Crystal	Symmetry	System	Functional	Remark	Result
MgIn2Y3Zn3 intermetallic	Amm2	-	PET-OMAD-S (machine-learned potential)	-	shear modulus (Hill average) 37.73 GPa; Young's modulus (Hill average) 94.46 GPa; highest zone-centre vibration of the computed cell 253.0 cm⁻¹; energy of mixing from MgYZn and InYZn in the P-62m structure -26.34 meV/atom; Poisson's ratio (Hill average) 0.252; longitudinal speed of sound in a polycrystal 4.303 km/s
MgScIrPt intermetallic	P4mm	neutral V_Ir, 32-atom cell, from the pure elements	hybrid DFT (HSE06)	doubtful: it includes the strain energy of another functional's geometry	defect formation energy 2.00 eV